Simulation summary

With HSE06, we obtain for Sc substituting for Ta in a sheet of TaS2 (under +4% of biaxial strain in its plane, 1 in 12) (remark: doubtful: this k-mesh is coarse for a metal) a work function of 6.23 eV.
With r²SCAN, we obtain for the Sn$_{4}$As$_{3}$(10$\bar{1}$1) surface (R$\bar{3}$m) (3.6 Å film) a work function of 4.57 eV.